First-principles data

compound; symmetry; method; result
Ta2SiGe; P2/m; PET-OMAD-S (machine-learned potential); "polycrystalline shear modulus in the Voigt-Reuss-Hill approximation 59.04 GPa; Hill Young's modulus E_H 159.2 GPa; polycrystalline Poisson's ratio ν (Hill average) 0.348; polycrystalline longitudinal elastic wave velocity v_l 4.591 km/s; transverse elastic wave velocity in the polycrystal 2.215 km/s; Debye temperature Θ_D from the average sound velocity 294.4 K"
KCP; Cc; DFT (LDA); "polycrystalline shear modulus in the Voigt-Reuss-Hill approximation 5.38 GPa; Hill Young's modulus E_H 13.90 GPa; polycrystalline Poisson's ratio ν (Hill average) 0.292; polycrystalline longitudinal elastic wave velocity v_l 3.208 km/s; transverse elastic wave velocity in the polycrystal 1.738 km/s; Debye temperature Θ_D from the average sound velocity 196.1 K"
PdNiIn2; Fm-3m; PET-OMat-S (machine-learned potential); "polycrystalline shear modulus in the Voigt-Reuss-Hill approximation 30.66 GPa; Hill Young's modulus E_H 84.20 GPa; elastic stiffness coefficient c11 132.5 GPa; elastic stiffness coefficient c12 99.61 GPa; elastic stiffness coefficient c44 46.50 GPa; polycrystalline Poisson's ratio ν (Hill average) 0.373"
Hg2Cd3SSe4; Imm2; PET-OMat-S (machine-learned potential); "polycrystalline shear modulus in the Voigt-Reuss-Hill approximation 15.09 GPa; Hill Young's modulus E_H 40.68 GPa; polycrystalline Poisson's ratio ν (Hill average) 0.348; polycrystalline longitudinal elastic wave velocity v_l 3.251 km/s; transverse elastic wave velocity in the polycrystal 1.570 km/s; Debye temperature Θ_D from the average sound velocity 170.1 K"
Cd2SnSiAsSb3; P1; DFT-PBEsol; "polycrystalline shear modulus in the Voigt-Reuss-Hill approximation 21.66 GPa; Hill Young's modulus E_H 56.64 GPa; frequency of the highest optical mode at Γ in the computed cell 343.4 cm-1; mixing energy relative to Cd2Sn2AsSb3 and Cd2Si2AsSb3 in the C2 structure 2.428 meV/atom; polycrystalline Poisson's ratio ν (Hill average) 0.308; polycrystalline longitudinal elastic wave velocity v_l 3.745 km/s"
LiSc2TaO6; R3; MACE-MPA-0 (machine-learned potential); "polycrystalline shear modulus in the Voigt-Reuss-Hill approximation 60.97 GPa; Hill Young's modulus E_H 150.7 GPa; elastic stiffness coefficient c11 216.6 GPa; elastic stiffness coefficient c12 82.30 GPa; elastic stiffness coefficient c13 34.12 GPa; elastic stiffness coefficient c33 149.8 GPa"
Fe3GeAl2; P4/mmm; PET-OMat-S (machine-learned potential); "polycrystalline shear modulus in the Voigt-Reuss-Hill approximation 88.40 GPa; Hill Young's modulus E_H 225.3 GPa; elastic stiffness coefficient c11 250.1 GPa; elastic stiffness coefficient c12 124.3 GPa; elastic stiffness coefficient c13 123.5 GPa; elastic stiffness coefficient c33 256.4 GPa"
CaZn2O3; Immm; MACE-MPA-0 (machine-learned potential); "polycrystalline shear modulus in the Voigt-Reuss-Hill approximation 54.86 GPa; Hill Young's modulus E_H 143.3 GPa; polycrystalline Poisson's ratio ν (Hill average) 0.306; polycrystalline longitudinal elastic wave velocity v_l 6.239 km/s; transverse elastic wave velocity in the polycrystal 3.298 km/s; Debye temperature Θ_D from the average sound velocity 479.3 K"
AgGaTe2O8; C2/m; DFT-PBEsol; "polycrystalline shear modulus in the Voigt-Reuss-Hill approximation 19.05 GPa; Hill Young's modulus E_H 48.64 GPa; polycrystalline Poisson's ratio ν (Hill average) 0.276; polycrystalline longitudinal elastic wave velocity v_l 3.422 km/s; transverse elastic wave velocity in the polycrystal 1.902 km/s; Debye temperature Θ_D from the average sound velocity 257.3 K"
CsRb2InI6; R3; DFT-PBEsol; "polycrystalline shear modulus in the Voigt-Reuss-Hill approximation 2.77 GPa; Hill Young's modulus E_H 7.56 GPa; elastic stiffness coefficient c11 16.15 GPa; elastic stiffness coefficient c12 10.93 GPa; elastic stiffness coefficient c13 7.92 GPa"
K3H2F; Immm; SevenNet-l3i5 (machine-learned potential); "polycrystalline shear modulus in the Voigt-Reuss-Hill approximation 13.41 GPa; Hill Young's modulus E_H 33.32 GPa; polycrystalline Poisson's ratio ν (Hill average) 0.242; polycrystalline longitudinal elastic wave velocity v_l 4.727 km/s; transverse elastic wave velocity in the polycrystal 2.757 km/s; Debye temperature Θ_D from the average sound velocity 326.5 K"
KCaI3; R-3; DFT-PBEsol; "polycrystalline shear modulus in the Voigt-Reuss-Hill approximation 4.16 GPa; Hill Young's modulus E_H 11.28 GPa; elastic stiffness coefficient c11 20.78 GPa; elastic stiffness coefficient c12 13.11 GPa; elastic stiffness coefficient c13 9.93 GPa; elastic stiffness coefficient c33 14.61 GPa"